| compound | symmetry | method | remark | result |
|---|---|---|---|---|
| TlRbSe | R3m | r2SCAN | - | hole mass (harmonic mean over directions) 0.941 m_e |
| ZnCa₃O₄ | Cmmm | PBEsol | doubtful | hole mass (harmonic mean over directions) 0.990 m_e |
| AlGaHgSe₄ | I4̄ | PBEsol | - | hole mass (harmonic mean over directions) 0.291 m_e; shear modulus (Hill average) 20.10 GPa; Young's modulus (Hill average) 50.91 GPa; elastic constant C11 51.88 GPa; elastic constant C12 23.29 GPa; elastic constant C13 30.75 GPa |
| Pb3Sn3Se2Te4 | C2/m | r2SCAN | - | hole mass (harmonic mean over directions) 0.082 m_e |
| lanthanum fluoroselenide (LaSeF) | R3̄m | LAK | - | hole mass (harmonic mean over directions) 0.785 m_e |
| Pt₂Rb₃CsH₄ | Amm2 | BEEF-vdW | doubtful | hole mass (harmonic mean over directions) 1.083 m_e |
| AlIn₄AgSe₈ | P4̄2m | optPBE-vdW | - | hole mass (harmonic mean over directions) 1.046 m_e |
| HfZnN₂ | I4̄2d | HLE17 | doubtful | hole mass (harmonic mean over directions) 1.254 m_e |
| K2PdSe2 | Cmc21 | BLYP | doubtful | hole mass (harmonic mean over directions) 1.651 m_e |
| HSbS₂ | C2/m | PBEsol+D3(BJ) | doubtful | hole mass (harmonic mean over directions) 0.495 m_e |
| MgCd₆Te₇ | R3m | vdW-DF-cx | - | hole mass (harmonic mean over directions) 0.196 m_e |
| scheelite lutetium orthoniobate | I4₁/a | PBEsol | - | hole mass (harmonic mean over directions) 1.920 m_e |